First-principles data

compound	functional	result
the gas-phase oxidative addition WCp2 + PH3 → WH(PH2)Cp2	ωB97X-D3(BJ)	P–H distance in the product (broken bond) 2.68 Å; BO_Mayer(P–H) of the broken bond in the product 0.00; length of the newly formed W–P bond in the product 2.52 Å; Mayer bond order of the new W-P bond in the product 0.98; length of the newly formed W–H bond in the product 1.70 Å; Mayer bond order of the new W-H bond in the product 0.88
the gas-phase oxidative addition Ru(C6H6) + PH3 → RuH(C6H6)(PH2)	ωB97X-D3(BJ)	P–H distance in the product (broken bond) 2.33 Å; BO_Mayer(P–H) of the broken bond in the product 0.13; length of the newly formed Ru–P bond in the product 2.13 Å; Mayer bond order of the new Ru-P bond in the product 1.48; length of the newly formed Ru–H bond in the product 1.61 Å; Mayer bond order of the new Ru-H bond in the product 0.81